First-principles data

formula, symmetry, functional, result
RbSn2Cl5, I4/mcm, r2SCAN+rVV10, calculated density 3.70 g cm⁻³; energy relative to competing phases -16 meV atom⁻¹; cohesive energy 3.32 eV/atom
Ba3SbCl3, #221, r2SCAN+rVV10, formation energy from the elements -2.29 eV/atom
LiGa2Al, #123, PBEsol, V/N 15.7 Å³/atom
Ga9As7S2Cl2, #44, vdW-DF3-opt2, magnetization M 0.00 μ_B/atom
Ti2ReGe2, #127, r²SCAN, magnetization M 0.00 μ_B/atom
HoZn2, #74, PBEsol, thermal pressure coefficient at 300 K (PBEsol) 3.45 MPa/K; PBEsol product Bα_L² of bulk modulus and squared mean linear expansivity at 300 K 16.6 J/(m³ K²)
Na2Sr2PbO5, #12, r²SCAN, calculated density 5.64 g cm⁻³; energy relative to competing phases 48 meV atom⁻¹; cohesive energy 4.32 eV/atom
Li2ZnGeTe4, #82, "r2SCAN, static, by perturbation theory", powder-averaged static SHG coefficient 74.86 pm/V; maximum static SHG coefficient for parallel polarizations 102.28 pm/V